crystal; symmetry; functional; unscreened plasma energy of free electrons [eV]; least unscreened plasma energy over polarisations [eV]; lowest plasmon [eV]; plasmonic quality −ε1/ε2 at 633 nm; sunlight absorbed by an opaque piece [%]; daylight through a 10 nm film [%]
Ni₃IrGa₄; I4/mmm, No. 139; DFT-r2SCAN; 4.40; 3.76; 19.12; 0.05; 41; 33